* CaMn2P2 in No. 164, +1.5% strain applied along the [0001] axis: DFT-r2SCAN mean atomic volume 17.9 A^3/atom
* SrAu2Ga in No. 166: DFT-PBEsol formation energy -0.56 eV atom⁻¹